rVV10 run on ZrHf2S2Se4 in No. 12, freestanding sheet, 1 layer finished: electron affinity χ = 5.18 eV
optB88-vdW run on Ga3PtBa in No. 107, (100) slab, 11.2 Å film finished: density of states within about 0.2 eV of the Fermi energy = 0.615 states/eV per atom